Simulation summary

Formula, Symmetry, Functional, Magnetic moment per atom [μ_B/atom]
Sr3Pu2HfAs6, C2/m, r2SCAN+rVV10, 0.00
K₄AmNb₅O₁₅, C2/m, r2SCAN, 0.27
Ba₃Fe₂InO₈, P-3m1, r2SCAN+U, 0.00
YScMg2, Fm-3m, r2SCAN, 0.05
TiTa3Fe8, R3m, r2SCAN, 1.29
ZnNpO₄, Cmmm, r2SCAN, 0.00
V3Se4S2, P-6m2, r2SCAN+rVV10, 0.00
Ca14LaMg, P4/mmm, r2SCAN, 0.00
Fe₉Ir₃B₄, Pm, r2SCAN, 1.52
Mn2Ru5, C2/c, r2SCAN, 0.00
CsLiPu2Se4, Cmcm, r2SCAN+rVV10, 0.00
BaNpCl₆, R-3, r2SCAN+U, 0.38
ZrTiPd, Amm2, r2SCAN, 0.09
TiWCr₂, Fm-3m, r2SCAN, 0.44
Cs₂NaPbF₆, Fm-3m, r2SCAN, 0.00
Ca6In2NSe, Fm-3m, r2SCAN+rVV10, 0.00
BaMgMnTe₃, Cmcm, r2SCAN+rVV10, 0.00
Rb₃Pu₂Br₈, C2/m, r2SCAN+U, 0.85
KMnHfS₃, Cmcm, r2SCAN, 0.67
Ta₂Co₂Al, P4/mbm, r2SCAN, 0.00
Pa₃PuO₈, Pm-3m, r2SCAN+U, 0.58
MgZr6O12, R-3, r2SCAN, 0.10
Fe₂NbIn, P4/mmm, r2SCAN, 0.00
TiMnB4, P6/mmm, r2SCAN, 0.00